| Compound | Case | Functional | Remark | Result |
|---|---|---|---|---|
| antipolar orthorhombic (Pbca) ZrO2 with Sn on 12.5% of the cation sites | stress-free, one quasi-random Zr28Sn4O64 cell | DFT-r2SCAN | not checked against measurements | calculated electronic band gap (counting any defect levels) 4.16 eV |
| ZrO2 in the tetragonal P42/nmc structure with Sb replacing 6.25% of the cations, charge-balanced by vacancies on 1.56% of the O sites | relaxed lattice parameters and positions (zero stress), one Zr30Sb2O63 SQS, no configurational averaging | HSE06 on r2SCAN+rVV10 geometries | not checked against measurements | calculated electronic band gap (counting any defect levels) 4.06 eV |
| Lu-substituted GaN in the zinc blende structure, with a Lu cation site fraction of 16.7% | relaxed lattice parameters and positions (zero stress), one Ga40Lu8N48 SQS, no configurational averaging | r2SCAN+rVV10 | the same calculation in HSE06 missed its lab check | calculated electronic band gap (counting any defect levels) 2.37 eV |
| Ti-alloyed polar Pca2₁ HfO2 with Ti on 9.38% of cation sites | no applied stress, one quasirandom Hf29Ti3O64 supercell, single-domain homogeneous reversal by way of the T phase (P4_2/nmc) | HSE06 on r2SCAN+rVV10 geometries | the tetragonal structure is distorted | calculated electronic band gap (at the transition state) 4.90 eV |
| vacancy-compensated Sc-doped Pca2₁ ZrO2, Sc on 6.25% of cation sites and vacancies on 1.56% of O sites | coherent with the (111) plane of the polar phase at +1% biaxial strain, in its own most stable orientation, one SQS supercell (Zr30Sc2O63) | HSE06 on r2SCAN+rVV10 geometries | not checked against measurements | calculated electronic band gap (counting any defect levels) 4.96 eV |
| vacancy-compensated Ga-doped Pca2₁ Hf0.5Zr0.5O2, Ga on 12.5% of cation sites and vacancies on 3.12% of O sites | (001)-oriented film at 0% biaxial strain, single Hf14Zr14Ga4O62 special quasirandom structure | DFT (LDA) | not checked against measurements | calculated electronic band gap (counting any defect levels) 3.79 eV |
| Sr-doped wurtzite ZnO with Sr on 8.33% of cation sites | relaxed lattice parameters and positions (zero stress), one Zn44Sr4O48 SQS, no configurational averaging | DFT-HSE06 | this method missed its lab check | calculated electronic band gap (counting any defect levels) 2.68 eV |
| antipolar Pbca-HfO2 with 18.8% of the host cations replaced by samarium and 4.69% of the oxygen sites left vacant to compensate | relaxed lattice parameters and positions (zero stress), one Hf26Sm6O61 SQS, no configurational averaging | DFT (LDA) | not checked against measurements; a more distorted form of the stress-free antipolar phase is lower; 4f levels left out | calculated electronic band gap (counting any defect levels) 3.78 eV |
| non-polar orthorhombic (Pbcn) Hf0.5Zr0.5O2 with Si on 3.12% of the cation sites | stress-free, one quasi-random Zr16Hf15SiO64 cell | HSE06 on r2SCAN+rVV10 geometries | not checked against measurements | calculated electronic band gap (counting any defect levels) 5.96 eV |
| orthorhombic antipolar Hf0.5Zr0.5O2 (space group No. 61, Pbca) containing gadolinium on 6.25% and tantalum on 6.25% of its cation sites | relaxed lattice parameters and positions (zero stress), one Hf14Zr14Gd2Ta2O64 SQS, no configurational averaging | HSE06 on r2SCAN+rVV10 geometries | not checked against measurements; 4f levels left out | calculated electronic band gap (counting any defect levels) 5.31 eV |
| Gd,Nb-codoped polar orthorhombic ZrO2 (Pca2₁) with 6.25% Gd and 6.25% Nb on the cation sites | no applied stress, one quasirandom Zr28Gd2Nb2O64 supercell, single-domain homogeneous reversal by way of the T phase (P4_2/nmc) | HSE06 on r2SCAN+rVV10 geometries | 4f levels left out | calculated electronic band gap (at the transition state) 4.85 eV |
| hexagonal 4H-DyAlO3 | P31c, stress-free | HSE06 on r2SCAN+rVV10 geometries | not checked against measurements; the 4H hexagonal cell's phonons weren't tested; 4f levels left out | calculated electronic band gap 6.84 eV |
| wurtzite AlN with Mg on 25% of the cation sites and Ta on 12.5% of the cation sites | (0001) film at +1% biaxial strain, one quasi-random Al30Mg12Ta6N48 cell | HSE06 on r2SCAN+rVV10 geometries | this method missed its lab check | calculated electronic band gap (counting any defect levels) 2.81 eV |
| monolayer of NbOCl2 isostructural with NbOI2 | -4% in-plane biaxial strain, relaxed starting from a polar phase | HSE06 on r2SCAN+rVV10 geometries | not checked against measurements; it has no polar well | calculated electronic band gap 1.83 eV |
| Ti-alloyed polar Pca2₁ Hf0.5Zr0.5O2 with Ti on 6.25% of cation sites | ε = +2% (biaxial), (111) film, Hf15Zr15Ti2O64 SQS supercell, uniform P reversal, oxygen moving across the cation planes via a Pbcm structure | HSE06 on r2SCAN+rVV10 geometries | - | calculated electronic band gap (at the transition state) 4.62 eV |
| vacancy-compensated Gd-doped Pca2₁ ZrO2, Gd on 6.25% of cation sites and vacancies on 1.56% of O sites | coherent with the (001) plane of the polar phase at 0% biaxial strain, in its own most stable orientation, one SQS supercell (Zr30Gd2O63) | DFT (LDA) | not checked against measurements; 4f levels left out | calculated electronic band gap (counting any defect levels) 3.51 eV |